Simulation summary

PBEsol gives AlAuSc (P-62c, No. 190) (-1.6% (10-10) biaxial strain) a cell volume per atom of 17.8 Å3/atom. PBEsol gives In4Co2Y3 (P-6, No. 174) a cell volume per atom of 20.8 Å3/atom.